When HfZr2TiN4 (P2/m) (under +1.2% of biaxial strain in the (001) plane ({0001} on the underlying hexagonal axes)) is calculated with WC, the electronic density of states near the Fermi level (within about 0.4 eV) is 0.371 states/eV per atom.

We ran rVV10 on trigonal TaWS2Se2 (P3m1) and found that its electronic density of states near the Fermi level (within about 0.4 eV) is 0.382 states/eV per atom.

We ran GGA-PBE on a neutral missing C atom in rhombohedral TiNbC2 (R-3m) (28-atom cell) and found that its electronic density of states near the Fermi level (within about 0.4 eV) is 0.289 states/eV per atom.

When hexagonal MoTaS4 (P-6m2) is calculated with LDA, the electronic density of states near the Fermi level (within about 0.4 eV) is 0.336 states/eV per atom.

When a neutral missing Hf atom (site 3 of 3) in orthorhombic ordered Hf0.75Zr0.25 (Pmm2) (32-atom cell) is calculated with GGA-PBE, the electronic density of states near the Fermi level (within about 0.4 eV) is 0.892 states/eV per atom.

When trigonal Pt3TeSe5 (P31m) is calculated with r²SCAN, the electronic density of states near the Fermi level (within about 0.4 eV) is 0.263 states/eV per atom.

We ran r2SCAN+SOC on trigonal HfNbAlC (P-3m1) and found that its electronic density of states near the Fermi level (within about 0.4 eV) is 0.328 states/eV per atom.

We ran GGA-PBE on a neutral Ta-on-Co antisite in cubic ordered Ta0.5Nb0.5Co2 (F-43m) (24-atom cell) and found that its electronic density of states near the Fermi level (within about 0.4 eV) is 1.401 states/eV per atom, its largest single-site spin moment (m_max) is 0.003 μ_B and its spin polarisation near the Fermi level is -0.86 %.

We ran GGA-PBEsol on hexagonal TiMo3S8 (P-6m2) and found that its electronic density of states near the Fermi level (within about 0.4 eV) is 0.148 states/eV per atom.

When EuB6 (Pm-3m) is calculated with revTPSS, the electronic density of states near the Fermi level (within about 0.4 eV) is 0.953 states/eV per atom, the spin polarisation near the Fermi level is 94.97 % and the largest single-site spin moment (m_max) is 6.349 μ_B.

We ran optB88-vdW on a W-on-Ta substitution in hexagonal ordered Ta0.2Nb0.8N (P-6m2) (1 in 4) and found that its electronic density of states near the Fermi level (within about 0.4 eV) is 0.099 states/eV per atom.

We ran GGA-PBE on Cl substituting for O (next to 1 Fe and 3 In) in In2MnFeO6 (P-6m2) (4.17% Cl) (remark: not the ground state; doubtful) and found that its electronic density of states near the Fermi level (within about 0.4 eV) is 0.214 states/eV per atom and its spin polarisation near the Fermi level is -54.70 %.